TiSi/InAs (110) Schottky contact by r2SCAN meta-GGA => interface energy E_int 0.837 J/m²
Gd/GaAs (001) Schottky contact by r2SCAN meta-GGA => interface energy E_int -3.55 J/m²
Ga/AlGaAs2 (110) Schottky contact by r2SCAN meta-GGA => interface energy E_int 0.675 J/m²
HfGe/Si (001) Schottky contact by r2SCAN meta-GGA => interface energy E_int 0.878 J/m²
PtSi/AlAs (110) Schottky contact by r2SCAN meta-GGA => interface energy E_int 0.754 J/m²
In/BAs (110) Schottky contact by r2SCAN meta-GGA => interface energy E_int 0.838 J/m²
Hf on Ge(001) by r2SCAN meta-GGA => interface energy E_int -0.975 J/m²
IrSi/InGaP2 (001) Schottky contact by r2SCAN meta-GGA => interface energy E_int 1.22 J/m²
PdSi/Si (001) Schottky contact by r2SCAN meta-GGA => interface energy E_int 1.03 J/m²
Ru/AlSb (110) Schottky contact by r2SCAN meta-GGA => interface energy E_int 0.886 J/m²
Zn/AlP (001) Schottky contact by r2SCAN meta-GGA => interface energy E_int 0.603 J/m²
NiSi on Si(001) by r2SCAN meta-GGA => interface energy E_int 1.37 J/m²